Simulation summary

HSE06 gives RbIrO$_4$ (space group No. 15) a calculated band gap of 1.88 eV. r2SCAN gives SrTi(AsO$_4$)$_2$ (space group No. 147) a calculated band gap of 3.03 eV. r2SCAN gives La2AgZn2 (space group C2/m) a calculated band gap of 0.00 eV. r2SCAN gives Cu$_5$Ga (space group No. 12) a calculated band gap of 0.00 eV. HSE06 gives Cr$_3$N$_2$ (space group No. 12) a calculated band gap of 0.00 eV. HSE06 predicts that C$_6$H$_{15}$CdN$_9$O$_3$ (space group No. 9) has a calculated band gap of 5.97 eV. HSE06 predicts that Eu$_6$ReO$_{12}$ (space group No. 148) has a calculated band gap of 0.78 eV. HSE06 predicts that La$_2$Rh$_2$Sn (space group No. 71) has a calculated band gap of 0.00 eV.